DFT results

Tc3CO (P-3m1, No. 164) by r2SCAN, with independent particles → Im(ñ) of the film at 365 nm 3.39, index of refraction of the film at 365 nm 3.87